crystal	space group	system	method	remark	result
Mg<sub>2</sub>HgS<sub>2</sub>Te	P3m1	uniaxially strained by +1% along [0001]	revTPSS	-	average volume per atom 27.2 A^3/atom
Zr<sub>2</sub>Y<sub>2</sub>O<sub>7</sub>	Fd-3m	uniaxially strained by +2.4% along [001]	HSE06 hybrid DFT	-	calculated bandgap energy 4.45 eV
PtPdGe	P6<sub>3</sub>mc	+2.4% biaxial strain parallel to (0001)	AM05	-	electronic DOS in a window of about ±0.2 eV centered on the Fermi energy 0.407 states/eV per atom; energy relative to the unstrained structure 9.490 meV/atom; average in-plane stress (σ<sub>xx</sub> + σ<sub>yy</sub>)/2 (tensile > 0) 3.841 GPa
Mg<sub>5</sub>Hg<sub>2</sub>S<sub>4</sub>Se<sub>3</sub>	R3m	-	HSE06 hybrid DFT	-	density 4.194 g/cc; mean NN distance 2.513 angstrom; a 4.147 angstrom; cell length c 70.82 angstrom; ⟨d<sub>NN</sub>⟩ (Mg site, 4-fold coordination) 2.520 angstrom
Cd<sub>2</sub>OSe	I-42d	under an applied pressure of 8 GPa	HSE06 hybrid DFT	doubtful: two programs disagree under PBEsol	a 5.523 angstrom; cell length c 10.46 angstrom
C15 Co<sub>2</sub>Ta	-	-	DFT (PBEsol)	-	electronic DOS in a window of about ±0.2 eV centered on the Fermi energy 1.410 states/eV per atom; spin polarisation in the vicinity of the Fermi level -16.42 %; maximum atom-resolved spin moment 0.292 Bohr magnetons
Nb2MoAl	P4/mmm	-	r2SCAN meta-GGA	-	average volume per atom 16.8 A^3/atom
ZrCaN<sub>2</sub>O<sub>8</sub>	P-3	-	DFT-LDA	doubtful	harmonic mean of the directional hole effective masses 1.611 m0
GeK2PbS4Sn	#8	-	DFT-LDA	doubtful: it includes the strain energy of another functional's geometry	formation energy per atom -0.89 eV atom⁻¹
Hg<sub>2</sub>MgSTe<sub>2</sub>	Cm	under an applied pressure of 1.5 GPa	r2SCAN meta-GGA	-	average volume per atom 30.3 A^3/atom
MoCdN<sub>2</sub>	P6<sub>3</sub>mc	-	PET-OMAD-S (machine-learned potential)	without LO-TO splitting	maximum zone-center phonon frequency (no LO-TO splitting) 733 1/cm
Al<sub>4</sub>NiCoIr<sub>2</sub>	P4mm	-	LDA (VWN)	-	magnetization M 0.05 μ_B/atom
InBa	I4/mmm	-	HSE06 hybrid DFT	-	electronic DOS in a window of about ±0.4 eV centered on the Fermi energy 0.613 states/eV per atom; energy difference ΔE with respect to the P-1 phase 5.82 meV/atom
MnFeCo3Ni3	Cccm	-2% biaxial strain in the (001) plane	MEAM (force field)	-	average volume per atom 11.1 A^3/atom
Hf4TaC5	I4/m	-	DFT-LDA	-	electronic DOS in a window of about ±0.2 eV centered on the Fermi energy 0.188 states/eV per atom
Mn<sub>4</sub>MgS<sub>3</sub>Se<sub>2</sub>	R3m	-	MACE-MPA-0 (machine-learned potential)	not the ground state	formation energy per atom -0.66 eV atom⁻¹
VMnCoNi	Pmmm	-	DFT-LDA	-	electronic DOS in a window of about ±0.2 eV centered on the Fermi energy 0.866 states/eV per atom; Fermi velocity averaged over the Fermi surface 2.970 10⁵ m/s; spin polarisation in the vicinity of the Fermi level 14.37 %; Voigt–Reuss–Hill shear modulus 141.1 GPa; modulus of elasticity (Hill average) 360.2 GPa; maximum atom-resolved spin moment 1.213 Bohr magnetons
Zr<sub>2</sub>C	P-3m1	lattice fixed to that of Ti<sub>2</sub>C	r2SCAN meta-GGA	-	calculated bandgap energy 0.00 eV
Lu2S3	R-3m	-	PBE0	-	calculated minimum vertical band gap 4.198 eV; median photon energy hν for optical transitions 7.646 eV
C<sub>4</sub>H<sub>15</sub>B<sub>11</sub>Br<sub>6</sub>Ge	P-1	-	PBEsol+D3	doubtful	harmonic mean of the directional hole effective masses 2.598 m0
Cd<sub>7</sub>Se<sub>3</sub>Te<sub>4</sub>	R3m	+2.4% shear deformation between [1-100] and [0001]	r2SCAN meta-GGA	-	mean NN distance 2.728 angstrom; minimum first-shell coordination distance d<sub>min</sub> of Te 2.799 angstrom; maximum distance from Te to its first-shell neighbors 2.839 angstrom
VRe2	Fd-3m	-	WC	-	average volume per atom 15.4 A^3/atom
Ni<sub>5</sub>Ir<sub>7</sub>	Pmm2	lattice fixed to that of Co<sub>7</sub>Ni<sub>5</sub>	DFT (PBEsol)	-	electronic DOS in a window of about ±0.4 eV centered on the Fermi energy 1.091 states/eV per atom
GaSc<sub>2</sub>Sb	Cmcm	-	r2SCAN meta-GGA	-	electronic DOS in a window of about ±0.2 eV centered on the Fermi energy 0.425 states/eV per atom